Calculated properties

low-cristobalite SiO2(101) with 4.9 single silanol groups per square nanometre, reaction O-Fe(C5H5)* + H2S → O-Fe(SH)* + CpH (co-reactant's ligand exchange; following O-H* + FeCp2 → O-Fe(C5H5)* + CpH; the grafted Fe is bonded to one O and one OH of the surface), surface cell area 1.63 nm² by transition-state theory on rev-vdW-DF2//r2SCAN+rVV10 (remark: r2SCAN+rVV10 missed its lab check on barriers; the products lie above the transition state) -> log10 of the reaction rate per free site in s⁻¹ from the gas at 1 Torr and 100 °C 1.3, log10 of the reaction rate per free site in s⁻¹ from the gas at 1 Torr and 200 °C 1.4, log10 of the reaction rate per free site in s⁻¹ from the gas at 1 Torr and 300 °C 1.6, log10 of the reaction rate per free site in s⁻¹ from the gas at 1 Torr and 400 °C 1.7, log k (base 10, s⁻¹) referenced to the adsorbed state, T = 100 °C 6.2, log k (base 10, s⁻¹) referenced to the adsorbed state, T = 200 °C 7.6